Computed values

formula, system, theory, remark, result
"initially bare rutile TiO2(110), after adsorbing 2.6 HCl per nm²", "reaction HCl(g) → HCl(surface, split or whole), 1.15 nm² cell", HSE06//r²SCAN+rVV10, not checked against measurements; sensitive to the slab's thickness, mean reaction energy between zero coverage and this coverage -1.05 eV; mean reaction energy between 1.7 nm⁻² and this coverage -0.80 eV
electron-induced dipolar dissociation (DD) of an isolated In(SH) molecule into In⁺ and [SH]⁻, -, ωB97M-V//ωB97X-D3(BJ), not checked against measurements, "Eth (thermochemical, 0 K) 6.69 eV"
the gas-phase dissociative electron attachment e⁻ + nPrOH → nPr + OH⁻, parent molecule: 1-propanol, ωB97M-V//ωB97X-D3(BJ), not checked against measurements, "Eth (thermochemical, 0 K) 2.27 eV"
"H2O adsorbed on RhSi(011) (MnP type, b < a < c setting) with Si termination", -, detailed balance with unit sticking on r²SCAN+rVV10//rev-vdW-DF2, the same calculation in rev-vdW-DF2 missed its lab check on binding energies, common logarithm of the desorption rate coefficient k_des in s⁻¹ at 200 °C 7.9; common logarithm of the desorption rate coefficient k_des in s⁻¹ at 300 °C 9.1; common logarithm of the desorption rate coefficient k_des in s⁻¹ at 400 °C 10.0
amorphous In-Ga-Zn oxide (In:Ga:Zn = 1:2:1), "O atom (bonded to 1 In, 1 Ga and 1 Zn; 2.87 Å from the defect) at an O vacancy holding one H (charge -1; as H on metal; the missing O was bonded to 1 In and 2 Ga; nearest metals In at 1.6 Å, Ga at 1.7 Å, Ga at 2.0 Å, Zn at 3.4 Å and In at 3.8 Å)", LAK on r²SCAN geometries, "such values missed their lab check; a learned potential made the glass; metals trap two of the electrons, and in HSE06 such forms are almost never as stable as charge +1", ¹⁷O quadrupole coupling constant (C_Q) 5.72 MHz
AlN, "vacancy-mediated beryllium diffusion on the aluminum sublattice, path: the lowest for long-range travel within one plane, charge -4", r2SCAN, the pair may not be bound; a rival form or path lies close; not checked against measurements, "diffusion barrier at -1.5% volume change under isotropic (hydrostatic) strain 2.126 eV; diffusion barrier at +1.5% volume change under isotropic (hydrostatic) strain 2.126 eV; migration barrier Em (ε_biaxial = -2%, (001) plane) 2.125 eV; migration barrier Em (ε_biaxial = +2%, (001) plane) 2.075 eV; lowest migration barrier over all orientations with uniaxial stress along [100] giving -1% strain 2.094 eV; lowest migration barrier over all orientations with uniaxial stress along [100] giving +1% strain 2.063 eV"
"GaN(0001), with three Cl for every four top Ga atoms", "one impact of a neutral 25 eV Ne atom, incident along the normal, on a line that passes 1.42 Å from Cl 1.8 Å above the top and 0.16 Å from Ga 0.1 Å below the top, slab at 0 K", r²SCAN molecular dynamics, "one trajectory, not a mean", highest recoil energy among the slab's chlorine atoms 3.51 eV
the gas-phase protolysis Ni(CH2CHCH2)Cp + CH3OH → Ni(CH3O)Cp + CH3CHCH2, -, transition-state theory with Eckart tunneling on ωB97M-V//ωB97X-D3(BJ), "this method missed its lab check on rates; needs a change of spin, so may be far slower", log10 of the high-pressure-limit rate constant (cm³ molecule⁻¹ s⁻¹) for the triplet pathway at 100 °C -21.2; log10 of the high-pressure-limit rate constant (cm³ molecule⁻¹ s⁻¹) for the triplet pathway at 200 °C -19.6; log10 of the high-pressure-limit rate constant (cm³ molecule⁻¹ s⁻¹) for the triplet pathway at 300 °C -18.5; log10 of the high-pressure-limit rate constant (cm³ molecule⁻¹ s⁻¹) for the triplet pathway at 400 °C -17.6